Computed values

With r2SCAN+U shifted to the HSE06 gap, we obtain for CsScVF6 (Imma) a n$_{a}$(589 nm) of 1.53, an index of refraction along b at a wavelength of 589 nm of 1.50 and a refractive index n$_{c}$ at 589 nm of 1.54.
Calculations on Ge(SH)$_{2}$S (Imm2, #44) with r2SCAN+rVV10 shifted to the HSE06 gap yield a n$_{a}$(589 nm) of 2.27, an index of refraction along b at a wavelength of 589 nm of 2.16 and a refractive index n$_{c}$ at 589 nm of 2.22.
Calculations on MgFe2O2(BO3) (Pbam) with r2SCAN+U shifted to the HSE06 gap yield a n$_{a}$(589 nm) of 1.17, an index of refraction along b at a wavelength of 589 nm of 1.83 and a refractive index n$_{c}$ at 589 nm of 2.10.
Calculations on RbCeTe2 (R-3m) with r2SCAN+rVV10 shifted to the HSE06 gap yield an ordinary index n$_{o}$ at 589 nm (E ⊥ c) of 2.45 and a refractive index n$_{c}$ at 589 nm of 2.28.
Calculations on La$_{6}$TcO$_{12}$ (R$\bar{3}$, #148) with r2SCAN shifted to the HSE06 gap yield an ordinary index n$_{o}$ at 589 nm (E ⊥ c) of 2.25 and a refractive index n$_{c}$ at 589 nm of 2.19.
With r2SCAN+rVV10 shifted to the HSE06 gap, we obtain for K2Na2HgSb2 (R-3m) an ordinary index n$_{o}$ at 589 nm (E ⊥ c) of 2.53 and a refractive index n$_{c}$ at 589 nm of 3.86.
With r2SCAN+U shifted to the HSE06 gap, we obtain for HgFeHF6 (P1) a refractive index (589 nm, 45° from c) of 1.60, a n(589 nm) at 36° from the a axis of 1.61 and a refractive index (589 nm, 46° from c) of 1.66.
Calculations on NaLiZnF$_{4}$ (Cmcm, #63) with r2SCAN shifted to the HSE06 gap yield a n$_{a}$(589 nm) of 1.37, an index of refraction along b at a wavelength of 589 nm of 1.39 and a refractive index n$_{c}$ at 589 nm of 1.39.
With r2SCAN shifted to the HSE06 gap, we obtain for GdYO$_{2}$Te (I4mm, #107) an ordinary index n$_{o}$ at 589 nm (E ⊥ c) of 2.85 and a refractive index n$_{c}$ at 589 nm of 2.49.
With r2SCAN+rVV10 shifted to the HSE06 gap, we obtain for RbCuWS$_{4}$ (P2$_{1}$/m, #11) a refractive index (589 nm, nearly ⊥ ab plane) of 2.47, an index of refraction along b at a wavelength of 589 nm of 2.52 and a n(589 nm) at 9° from the a axis of 2.83.
Calculations on LiAu(IO3)4 (P-1) with r2SCAN+rVV10 shifted to the HSE06 gap yield a n(589 nm) at 22° from the a axis of 2.06, a refractive index n$_{c}$ at 589 nm of 2.22 and a real part of the refractive index at 589 nm with the electric field 27° off the b axis of 2.32.
Calculations on Cs$_{2}$Li$_{2}$ZnF$_{6}$ (R$\bar{3}$m, #166) with r2SCAN shifted to the HSE06 gap yield an ordinary index n$_{o}$ at 589 nm (E ⊥ c) of 1.48 and a refractive index n$_{c}$ at 589 nm of 1.50.
With r2SCAN+rVV10 shifted to the HSE06 gap, we obtain for C$_{11}$H$_{10}$N$_{4}$O (Aea2, #41) a n$_{a}$(589 nm) of 1.70, an index of refraction along b at a wavelength of 589 nm of 2.08 and a refractive index n$_{c}$ at 589 nm of 1.96.
With r2SCAN shifted to the HSE06 gap+SOC, we obtain for LiPbNpO$_{5}$ (C2/c, #15) a n(589 nm) at 51° from the a axis of 2.14, an index of refraction along b at a wavelength of 589 nm of 2.27 and a refractive index (589 nm, 26° from c) of 2.34.
Calculations on inverse spinel nickel ferrite (Imma, #74) with r2SCAN+U shifted to the HSE06 gap yield a n$_{a}$(589 nm) of 2.43, an index of refraction along b at a wavelength of 589 nm of 2.33 and a refractive index n$_{c}$ at 589 nm of 2.40. Experiment gives NiFe2O4 (trevorite, Fd-3m) a refractive index of 2.3 (at 589 nm).
With r2SCAN+rVV10 shifted to the HSE06 gap, we obtain for Li$_{4}$Sc$_{3}$NpTe$_{8}$ (R$\bar{3}$m, #166) an ordinary index n$_{o}$ at 589 nm (E ⊥ c) of 2.67 and a refractive index n$_{c}$ at 589 nm of 3.09.
With r2SCAN+U shifted to the HSE06 gap, we obtain for CuCo(SO$_{4}$)$_{2}$ (P2$_{1}$/c, #14) a refractive index at 589 nm nearly parallel to a* of 1.73, an index of refraction along b at a wavelength of 589 nm of 1.78 and a refractive index (589 nm, 3° from c) of 1.86.
Calculations on CaNi2Fe(PO4)3 (Imma) with r2SCAN+U shifted to the HSE06 gap yield a n$_{a}$(589 nm) of 1.82, an index of refraction along b at a wavelength of 589 nm of 1.79 and a refractive index n$_{c}$ at 589 nm of 1.80.
Calculations on reidite (zirconium silicate) (I4$_{1}$/a, #88) with r2SCAN shifted to the HSE06 gap yield an ordinary index n$_{o}$ at 589 nm (E ⊥ c) of 2.00 and a refractive index n$_{c}$ at 589 nm of 1.98. In experiments on ZrSiO4 (zircon, I41/amd), the refractive index is 1.95 (at 589 nm, in the basal plane, natural crystal, minor impurities) and the refractive index is 1.984 (at 589 nm, along c, synthetic).
With r2SCAN shifted to the HSE06 gap, we obtain for Cs$_{2}$LiH$_{3}$ (Cmcm, #63) a n$_{a}$(589 nm) of 1.76, an index of refraction along b at a wavelength of 589 nm of 1.74 and a refractive index n$_{c}$ at 589 nm of 1.75.
With r2SCAN shifted to the HSE06 gap, we obtain for Al$_{2}$SiSe (I$\bar{4}$2d, #122) an ordinary index n$_{o}$ at 589 nm (E ⊥ c) of 3.33 and a refractive index n$_{c}$ at 589 nm of 3.43.
With r2SCAN+rVV10 shifted to the HSE06 gap, we obtain for Na$_{7}$Al$_{2}$Sb$_{5}$ (P2$_{1}$/m, #11) a refractive index (589 nm, 14° from c) of 3.60, a n(589 nm) at 14° from the a axis of 3.75 and an index of refraction along b at a wavelength of 589 nm of 3.99.
With r2SCAN shifted to the HSE06 gap, we obtain for ordered Cs$_{1.5}$Na$_{0.5}$MgPb (Pm, #6) a refractive index (589 nm, 39° from c) of 2.98, an index of refraction along b at a wavelength of 589 nm of 3.02 and a n(589 nm) at 27° from the a axis of 2.67.
With r2SCAN+rVV10 shifted to the HSE06 gap, we obtain for monoclinic K₃La₂DyTe₆ (C2/m, monoclinic) an index of refraction at 589 nm for light polarized perpendicular to the ab-plane of 2.56, an index of refraction along b at a wavelength of 589 nm of 2.83 and a n$_{a}$(589 nm) of 2.84.